{"compound": "LiAgTa2O6", "space_group": "R32", "method": "PBEsol", "Debye temperature from elastic wave velocities [K]": 436.0}
{"compound": "Mn3Fe", "space_group": "Pm-3m, #221", "method": "LDA", "Debye temperature from elastic wave velocities [K]": 649.5}
{"compound": "AlInP2", "space_group": "P-4m2, #115", "method": "GFN1-xTB (tight binding)", "Debye temperature from elastic wave velocities [K]": 331.7}
{"compound": "ScIn3N4", "space_group": "Pm-3m, #221", "method": "MS2", "Debye temperature from elastic wave velocities [K]": 544.5}
{"compound": "Mg5CdTe5Se", "space_group": "P31m, #157", "method": "PET-OMat-S (machine-learned potential)", "Debye temperature from elastic wave velocities [K]": 187.8}
{"compound": "Cd4Te3Se", "space_group": "P-43m, #215", "method": "PET-OMAD-S (machine-learned potential)", "Debye temperature from elastic wave velocities [K]": 158.1}
{"compound": "Sn2MoWO10", "space_group": "Pm, #6", "method": "PET-OMAD-S (machine-learned potential)", "Debye temperature from elastic wave velocities [K]": 226.0}
{"compound": "Hf3ZnCo2Ga3", "space_group": "P-6, #174", "method": "PET-OMat-S (machine-learned potential)", "Debye temperature from elastic wave velocities [K]": 321.0}
{"compound": "Ga4AlSb5", "space_group": "Imm2, #44", "method": "PET-MAD-S 1.6 (machine-learned potential)", "Debye temperature from elastic wave velocities [K]": 247.8}
{"compound": "Sc3Al2N5", "space_group": "C2/m", "method": "PET-MAD-S 1.6 (machine-learned potential)", "Debye temperature from elastic wave velocities [K]": 958.1}
{"compound": "SnGe2O6", "space_group": "C2, #5", "method": "rigid-ion Morse (force field)", "Debye temperature from elastic wave velocities [K]": 236.0}
{"compound": "In2AlN3", "space_group": "Cmc21, #36", "method": "PBE", "Debye temperature from elastic wave velocities [K]": 467.4}